Simulation summary

With LDA, we obtain for zinc-site aluminum in ZnGePAs [#160] (1 in every 7 substituted) a mean density of states in a window of roughly ±0.4 eV centred on E_F of 0.226 states/eV per atom. Calculations on InGa₃Al₂P₆ [#1] with PBE yield a lattice parameter a of 3.944 angstrom, a b of 6.832 angstrom and a lattice parameter c of 10.44 angstrom. With PBE+D3(BJ), we obtain for a two-dimensional structure of HfSnSe₂Te₂ [#6] (thickness 1 layer) a cleavage energy of 0.37 J/m^2. Calculations on CuPt-ordered GaAlAs₂(11-20) [#160] (8.1 Å thick) with HSE06 yield a computed band gap of 1.77 eV. With RPBE, we obtain for MgScGaO₄(11-20) [#160] (8.2 Å thick) a computed lowest direct band-gap energy E_dir of 3.241 eV. Calculations on ScGaP₂O₈ [#81] with SevenNet-l3i5 (machine-learned potential) yield a Debye temperature derived from elastic moduli of 307.6 K. Calculations on Ni₂Al₅ [#166] with EAM (force field) yield a G_VRH of 49.41 GPa, a Young's modulus E in the Hill approximation of 129.9 GPa, an elastic constant C11 of 183.6 GPa, an elastic constant C12 of 81.89 GPa, an elastic constant C13 of 76.79 GPa and an elastic constant C33 of 212.0 GPa. With PBE, we obtain for the (110) surface of cubic BAs [F-43m] (15.3 Å film) a computed band gap of 0.31 eV. Measurements on BAs (cubic, F-43m) find a band gap of 2.1 eV (single crystal, (110) face, approximate, interior of cleaved surface, p-type, possible tip-induced band bending, scanning tunnelling spectroscopy). Calculations on W₃Mo₄(110) [#12] (4.3 Å thick) with PBEsol yield a mean density of states in a window of roughly ±0.2 eV centred on E_F of 1.081 states/eV per atom. With AM05, we obtain for SnGe₂Se₃(11-20) [#156] (6.0 Å thick) a computed lowest direct band-gap energy E_dir of 0.788 eV. Calculations on a (11-20)-cut slab of HfSiC₂ (≈10-Å-thick layer, indices in the ordered crystal's lattice basis) with PBEsol yield a computed band gap of 0.79 eV. With vdW-DF-cx, we obtain for the (11-20) surface of Ga3P2As [P3m1] (3.9 Å film) an ionization potential (IP) of 5.37 eV. With PBE, we obtain for CuAu-I AlInAs₂ a ρ of 4.596 g/cc, a mean nearest-neighbour (NN) spacing of 2.541 angstrom, a mean separation ⟨d⟩ between indium and its 4 closest neighbors of 2.654 angstrom and a mean separation ⟨d⟩ between aluminum and its 4 closest neighbors of 2.504 angstrom. With PBE, we obtain for a (100)-cut slab of TaTiSi₂ (slab thickness of about 10 Å, indexed in the ordered cell, Ti atoms nearest the surface replaced with Zr) a computed band gap of 0.00 eV. With PBE, we obtain for Co₃PdSi₄ [#146] (remark: doubtful) a mean density of states in a window of roughly ±0.4 eV centred on E_F of 0.356 states/eV per atom. With PBE, we obtain for rock-salt ZrN [Fm-3m] (remark: doubtful: it includes the strain energy of another functional's geometry) an E_form of -1.74 eV/atom. As measured, it has a formation enthalpy of -87 kcal/mol, or -1.89 eV/atom (298 K). With EAM (force field), we obtain for CoAg₂Cu [#99] a G_VRH of 40.56 GPa, a Young's modulus E in the Hill approximation of 109.7 GPa, an elastic constant C11 of 182.2 GPa, an elastic constant C12 of 76.56 GPa, an elastic constant C13 of 113.1 GPa and an elastic constant C33 of 146.9 GPa. Calculations on mercury-site indium (next to 1 Se and 5 Te) in SnHgSeTe [#6] (-1.6% biaxial strain in the (100) plane ({100} in the parent tetragonal cell), 1/8 doping) with PET-OMat-S (machine-learned potential) (remark: doubtful: it includes the strain energy of another functional's geometry) yield a substitutional energy of -0.71 eV. Calculations on rhenium-site tantalum in cubic ReO₃ (1 in every 8 substituted) with r2SCAN yield a lattice parameter a of 3.764 angstrom, an average distance from the dopant site to its 6 nearest neighbors of 1.936 angstrom and a change in average atomic volume of 1.446 %. Calculations on Ga₃Sc₂AlN₆ [#157] with MACE-MPA-0 (machine-learned potential) yield an average volume per atom of 12.4 Å^3/atom. Calculations on the (001) surface of Pb2SeTe [P-1] (7.3 Å film) with LDA yield a conduction band minimum below the vacuum level of 3.95 eV. Calculations on MgCdHgTe₃ [#44] with LDA yield a computed band gap of 0.58 eV. Calculations on In2S3 [R-3m] with HSE06 yield a computed lowest direct band-gap energy E_dir of 1.871 eV. Measurements on In2S3 (β, I41/amd) find a smallest direct gap of 2.03 eV (300 K, optical). With HSEsol, we obtain for Ca₃Ag₃As₂P [#189] (remark: doubtful: it includes the strain energy of another functional's geometry) an enthalpy of mixing ΔH_mix from the P-62m end members CaAgAs and CaAgP of 6.238 meV per atom.